Computed values

(110)-oriented CuZn2Au3Si2Te8 surface (P-4, No. 81) by r2SCAN (remark: may be polar) => surface energy 0.27 J/m²
(031)-oriented Cs4CdPdTe4 surface (Ibam, No. 72) by r2SCAN+rVV10 (remark: perhaps lowered by a distortion) => surface energy 0.24 J/m²
ZrSn2O6 (Cmmm), (100) surface by r2SCAN => surface energy 1.29 J/m²
(110)-oriented Zr3WN6 surface (Cmc21, No. 36) by r2SCAN => surface energy 0.96 J/m²
Fe3PdAs8 (P2/m), (110) surface by r2SCAN => surface energy 0.94 J/m²
(110)-oriented BaMo2O7 surface (Pa-3, No. 205) by r2SCAN => surface energy 0.28 J/m²
GeAs4 (R-3m), (0001) surface by r2SCAN+rVV10 => surface energy 0.26 J/m²
(21-31)-oriented Bi3O3S surface (P-31m, No. 162) by r2SCAN (remark: perhaps lowered by a distortion) => surface energy 0.25 J/m²
(100)-oriented SrPr3Te4 surface (Pm-3m, No. 221) by r2SCAN => surface energy 0.42 J/m²
(100)-oriented CsTl3Sn4S6 surface (P21, No. 4) by r2SCAN => surface energy 0.16 J/m²
(100)-oriented BaTiSi2O7 surface (P4bm, No. 100) by r2SCAN => surface energy 0.99 J/m²
C15 HfCo2 (Fd-3m), (311) surface by r2SCAN => surface energy 2.53 J/m²
(103)-oriented MgSnAsP surface (I212121, No. 24) by r2SCAN+rVV10 (remark: may be polar) => surface energy 0.92 J/m²
(01-12)-oriented MoAs2Te2 surface (R3m, No. 160) by r2SCAN+rVV10 (remark: may be polar) => surface energy 0.82 J/m²
(10-10)-oriented SrHg4Cd surface (P-6, No. 174) by r2SCAN => surface energy 0.49 J/m²
(11-20)-oriented WC-type MoC surface by r2SCAN => surface energy 3.57 J/m²